Computed values

Compound, Space group, System, Functional, Remark, Result
S2Zr, "P-3m1, #164", "1T, (0001)[-1100] shear deformation, relaxed-stress conditions for all other components", r2SCAN+rVV10, "the indices depend on the axes' setting, which may be turned 180° about c from the usual one", relative volume change at 1.4% shear strain 0.0 %; relative volume change at 3.5% shear strain 0.3 %; relative volume change at 7% shear strain 1.0 %; relative volume change at 10.5% shear strain 2.3 %; relative volume change at 12.2% shear strain 3.0 %; relative volume change at 14% shear strain 3.8 %
AsGa, "F-43m, #216", "ordered alloy with Mn substituting for 1 of 8 Ga atoms, electrically neutral F-43m cell of Ga7MnAs8, shear loading along [11-2] on (111), fully relaxed apart from the imposed shear", r2SCAN meta-GGA, -, relative volume change at 21% shear strain -1.2 %; relative volume change at 24.5% shear strain -1.7 %; relative volume change at 28% shear strain -2.2 %; relative volume change at 31.5% shear strain -2.9 %; relative volume change at 33.3% shear strain -3.4 %; relative volume change at 35% shear strain -3.9 %
HfSi2, "Cmcm, #63", "C49 phase (c < a < b setting), uniaxial tension along [100], lateral stresses relaxed", r2SCAN meta-GGA, past the first instability in r2SCAN, volumetric strain at a tensile strain of 25% 7.8 %
Ni, "Fm-3m, #225", "(001)[110] shear loading, all other σ_ij = 0", DFT (PBEsol), past the first instability in PBEsol, relative volume change at 17.5% shear strain 2.2 %; relative volume change at 21% shear strain 3.0 %; relative volume change at 24.5% shear strain 3.8 %; relative volume change at 28% shear strain 4.4 %
NZr, "Fm-3m, #225", "(110)[1-10] shear loading, all other σ_ij = 0", r2SCAN meta-GGA, -, relative volume change at 1.4% shear strain 0.0 %; relative volume change at 3.5% shear strain 0.2 %; relative volume change at 7% shear strain 0.8 %; relative volume change at 10.5% shear strain 1.7 %
Ge, "Fd-3m, #227", "ordered alloy with Bi substituting for 1 of 16 Ge atoms, F-43m Ge15Bi cell, zero net charge, [111] tensile loading, transverse and shear stresses relaxed", r2SCAN meta-GGA, -, volumetric strain at a tensile strain of 11.9% 7.7 %
F2Mg, "P4_2/mnm, #136", "rutile-type, pulled along [100] with all other stress components at zero", r2SCAN meta-GGA, -, volumetric strain at a tensile strain of 30% 10.5 %; volumetric strain at a tensile strain of 32.5% 11.8 %
HfS2, "P-3m1, #164", "1T, (0001)[-1100] shear deformation, relaxed-stress conditions for all other components", r2SCAN+rVV10, "the indices depend on the axes' setting, which may be turned 180° about c from the usual one", relative volume change at 1.4% shear strain 0.0 %; relative volume change at 3.5% shear strain 0.3 %; relative volume change at 7% shear strain 1.1 %; relative volume change at 10.5% shear strain 2.4 %; relative volume change at 12.2% shear strain 3.1 %; relative volume change at 14% shear strain 3.9 %
Cu, "Fm-3m, #225", "ordered alloy with Pb substituting for 1 of 16 Cu atoms, neutral Im-3m Cu15Pb cell, [110] uniaxial tensile loading, all other stresses relaxed to zero", r2SCAN meta-GGA, -, volumetric strain at a tensile strain of 10% 1.0 %
CoFe, "Pm-3m, #221", "(110)[001] shear loading, all other σ_ij = 0", DFT (PBEsol), past the first instability in PBEsol, relative volume change at 21% shear strain 2.9 %; relative volume change at 24.5% shear strain 3.6 %; relative volume change at 28% shear strain 4.3 %; relative volume change at 31.5% shear strain 4.8 %
SZn, "P6_3mc, #186", "wurtzite, uniaxial tension along [2-1-10], all other stress components relaxed", r2SCAN meta-GGA, -, volumetric strain at a tensile strain of 1% 0.4 %; volumetric strain at a tensile strain of 2.5% 1.0 %; volumetric strain at a tensile strain of 5% 1.9 %; volumetric strain at a tensile strain of 7.5% 2.6 %; volumetric strain at a tensile strain of 10% 3.3 %; volumetric strain at a tensile strain of 12.5% 3.8 %
BeCu, "Pm-3m, #221", "(112)[-1-11] shear loading, all other σ_ij = 0", r2SCAN meta-GGA, -, relative volume change at 17.5% shear strain 0.7 %; relative volume change at 21% shear strain 1.0 %